DFT results

| Formula | Space group | System | Method | ΔHf [eV atom⁻¹] |
|---|---|---|---|---|
| scandium iron phosphide Sc2Fe12P7 | P-6, #174 | no spin | r²SCAN | -0.5 |
| Ge2Te3 | P-31m | - | vdW-DF-cx | 0.0 |
| Sm2Pd4Ga3 | C2/m | - | r²SCAN | -0.8 |
| magnesium scandium sulfide MgSc2S3 | C2/m, #12 | - | r²SCAN | -1.9 |
| intermetallic Mn6Fe7 | C2/m, #12 | - | r²SCAN | 0.1 |
| silver beryllium tin telluride Ag2BeSnTe4 | I-4, #82 | - | r²SCAN | -0.2 |
| thallium tin sulfide Tl4SnS4 | P2_1/c, #14 | - | HSE | -0.5 |
| iron cobalt germanide Fe2Co2Ge | R-3m, #166 | - | r²SCAN | -0.2 |
| RbScS2 | P63/mmc | - | r²SCAN | -2.0 |
| CaY2Ge4O12 | Cmme, #67 | - | r²SCAN+rVV10 | -2.6 |
| PbCuAsO4 | P2/c, #13 | - | r²SCAN+U+rVV10 | -1.3 |
| Zn2Al4Si5O18 | Cccm | - | r²SCAN | -2.9 |
| 2H-YCuO2 | P6_3/mmc, #194 | - | r²SCAN+U+rVV10 | -2.7 |
| nickel scandium bromide NiSc7Br12 | R-3, #148 | - | r²SCAN | -1.7 |
| Hf5In | P4/mmm | - | r²SCAN | -0.1 |
| sulvanite-type Cu3TaSe4 | P-43m | - | HSE | -0.7 |
| InGeS | R-3m, #166 | - | r²SCAN+rVV10 | -0.5 |
| calcium gallium germanide Ca2Ga3Ge | P3m1, #156 | - | r²SCAN | -0.6 |
| indium gallium arsenide In2GaAs3 | I-4m2, #119 | - | r²SCAN | -0.4 |
| magnesium metaborate | Pbcn, #60 | - | r²SCAN+rVV10 | -2.7 |
| copper zinc aluminum telluride CuZn2AlTe4 | I-42m, #121 | - | r²SCAN+rVV10 | -0.5 |
| copper magnesium aluminum selenide CuMg2AlSe4 | I-4, #82 | - | r²SCAN+rVV10 | -1.1 |
| barium calcium zirconium oxide BaCaZr2O6 | I4mm, #107 | - | r²SCAN+rVV10 | -3.6 |
| Mn2ScO6 | P-31m | - | r²SCAN | -2.4 |
| barium triselenide | P-42_1m, #113 | - | r²SCAN | -1.2 |
| SrAgGe2 | Pnma | - | r²SCAN | -0.4 |
| magnesium hydroxide fluoride | Pnma, #62 | - | HSE | -2.5 |
| Sc2GeO5 | C2/c, #15 | - | r²SCAN | -3.1 |
| yttrium silver telluride YAgTe2 | P-42_1m, #113 | - | HSEsol | -1.1 |
| Er2(SO4)3 | Pbcn, #60 | - | HSE | -2.3 |
| thorium iridium bromide Th2IrBr2 | R-3m, #166 | - | rev-vdW-DF2 | -1.4 |
| neodymium zinc silicide Nd2ZnSi3 | P6/mmm, #191 | - | r²SCAN | -0.7 |